PBE0-D3(BJ)//ωB97X-D3(BJ) gives the gas-phase dissociation GaMe2(SiMe3) → GaMe(SiMe3) + CH3 (remark: not checked against measurements) a bond dissociation energy at 0 K of 3.01 eV. PBE0-D3(BJ)//ωB97X-D3(BJ) predicts that the gas-phase dissociation GaMe2(OSiMe3) → GaMe2 + OSiMe3 (remark: not checked against measurements) has a bond dissociation energy at 0 K of 4.67 eV. B2GP-PLYP-D3(BJ)//ωB97X-D3(BJ) gives the gas-phase dissociation NbH2 → NbH + H (remark: not checked against measurements) a bond dissociation energy at 0 K of 2.65 eV. PBE0-D3(BJ)//ωB97X-D3(BJ) predicts that the gas-phase dissociation Zr(NEtMe) → Zr + NEtMe (remark: not checked against measurements; a ground state's spin is unsure; an atom's spin-orbit lowering may be too small) has a bond dissociation energy at 0 K of 3.47 eV. B2GP-PLYP-D3(BJ)//ωB97X-D3(BJ) gives the reaction ReO2(OH)(g) → ReO(OH)(g) + O(g) (remark: not checked against measurements) a bond dissociation energy at 0 K of 7.17 eV. CCSD(T)//ωB97X-D3(BJ) gives vapor-phase SbCl3(NH3) splitting into neutral SbCl3 and NH3 fragments (remark: not checked against measurements) a bond dissociation energy at 0 K of 0.37 eV. PBE0-D3(BJ)//ωB97X-D3(BJ) gives the gas-phase dissociation Mo(C2H4)(CO)5 → Mo(C2H4)(CO)4 + CO (remark: not checked against measurements) a bond dissociation energy at 0 K of 1.51 eV. B2GP-PLYP-D3(BJ)//ωB97X-D3(BJ) gives the gas-phase dissociation SiBr(NMe2)2 → Si(NMe2)2 + Br (remark: not checked against measurements) a bond dissociation energy at 0 K of 2.24 eV. PBE0-D3(BJ)//ωB97X-D3(BJ) predicts that the reaction FCN(g) → CF(g) + N(g) (parent molecule: cyanogen fluoride) (remark: not checked against measurements) has a bond dissociation energy at 0 K of 7.27 eV. B2GP-PLYP-D3(BJ)//ωB97X-D3(BJ) predicts that the gas-phase dissociation SiH2(NHMe2) → SiH2 + HNMe2 (remark: not checked against measurements) has a bond dissociation energy at 0 K of 1.42 eV. ωB97M-V//ωB97X-D3(BJ) predicts that the gas-phase dissociation TiCl2(NH2)2 → TiCl2(NH2) + NH2 (remark: not checked against measurements) has a bond dissociation energy at 0 K of 3.27 eV. B2GP-PLYP-D3(BJ)//ωB97X-D3(BJ) predicts that the gas-phase dissociation HfCpBr3 → HfBr3 + Cp (remark: not checked against measurements) has a bond dissociation energy at 0 K of 4.75 eV. r2SCAN-D4//ωB97X-D3(BJ) gives vapor-phase Pd(O2CH)2 splitting into neutral Pd(O2CH) and O2CH fragments (remark: not checked against measurements) a bond dissociation energy at 0 K of 3.47 eV. B2GP-PLYP-D3(BJ)//ωB97X-D3(BJ) gives the gas-phase dissociation Rh(C5Me5)(CO) → Rh(C5Me5) + CO (remark: not checked against measurements; a ground state's spin is unsure) a bond dissociation energy at 0 K of 2.55 eV. B2GP-PLYP-D3(BJ)//ωB97X-D3(BJ) predicts that the gas-phase dissociation SiCl(OMe) → SiCl + OCH3 (remark: not checked against measurements) has a bond dissociation energy at 0 K of 4.80 eV. ωB97M-V//ωB97X-D3(BJ) predicts that the gas-phase dissociation LuMe2 → LuMe + CH3 (remark: not checked against measurements) has a bond dissociation energy at 0 K of 2.05 eV.